Simulation summary

compound, symmetry, case, theory, remark, result
orthorhombic Ta5AlSi2, Fmmm, "substitutional lead impurity at the aluminum site, 1-in-4 replacement", DFT (r2SCAN), -, "near-Fermi-level density of states (DOS, window half-width ≈ 0.4 eV) 0.278 states/eV per atom"
hexagonal La5Sn3Br, P6_3/mcm, "neutral missing lanthanum atom (7-fold site), 36-atom host supercell", DFT (PBEsol), -, "near-Fermi-level density of states (DOS, window half-width ≈ 0.4 eV) 0.820 states/eV per atom"
monoclinic Ca3Mg4Ge4, C2/m, "neutral missing calcium atom (13-fold site), 33-atom host supercell", DFT (PBEsol), -, "near-Fermi-level density of states (DOS, window half-width ≈ 0.4 eV) 0.217 states/eV per atom"
orthorhombic Co2ZnSi, Cmmm, -, r²SCAN+rVV10, -, "near-Fermi-level density of states (DOS, window half-width ≈ 0.4 eV) 0.477 states/eV per atom"
tetragonal ScFe4Si2, P4_2/mnm, -, hybrid DFT (HSE06), -, "near-Fermi-level density of states (DOS, window half-width ≈ 0.4 eV) 0.395 states/eV per atom; degree of spin polarisation around E_F -18.73 %; maximum spin magnetic moment on a single atom 2.732 μB"
monoclinic TaV5C6, C2/m, "neutral missing vanadium atom (site 3 of 3), 36-atom host supercell", DFT (PBEsol), -, "near-Fermi-level density of states (DOS, window half-width ≈ 0.4 eV) 0.468 states/eV per atom"
tetragonal Zr2IrNi3Si4, P-4m2, "substitutional hafnium impurity at the zirconium site, 1-in-8 replacement", vdW-DF-cx, -, "near-Fermi-level density of states (DOS, window half-width ≈ 0.4 eV) 0.420 states/eV per atom"
trigonal HgSbAs, P3m1, "substitutional bismuth impurity at the antimony site, 1-in-9 replacement", TASK, doubtful, "near-Fermi-level density of states (DOS, window half-width ≈ 0.4 eV) 0.245 states/eV per atom"